Computed values

Calculations on La$_{2}$CuFeO$_{6}$ (space group C2/m) with r2SCAN+U and HSE06 yield an ε$_{s}$ of 30.3. With r2SCAN+U and HSE06, we obtain for Zn$_{2}$MnTa$_{2}$O$_{8}$ (space group C2/c) an ε$_{s}$ of 17.7. With r2SCAN and HSE06, we obtain for Cu$_{3}$CdTi$_{4}$O$_{12}$ (space group Im$\bar{3}$) an ε$_{s}$ of 231.0. With r2SCAN+rVV10 and HSE06, we obtain for CoVS$_{3}$ (space group P2$_{1}$/m) an ε$_{s}$ of 16.2. Calculations on SrAuO$_{2}$ (space group C2/m) with r2SCAN yield an ε$_{s}$ of 13.8. With r2SCAN, we obtain for hieratite (potassium fluorosilicate) an ε$_{s}$ of 5.0. Calculations on CrW$_{2}$Se$_{2}$S$_{4}$ (space group R3m) with PBEsol+U yield an ε$_{s}$ of 26.9. Calculations on dilithium naphthalenedicarboxylate (C$_{12}$H$_{6}$Li$_{2}$O$_{4}$) (space group P2$_{1}$/c) with r2SCAN and r2SCAN+rVV10 yield an ε$_{s}$ of 4.4.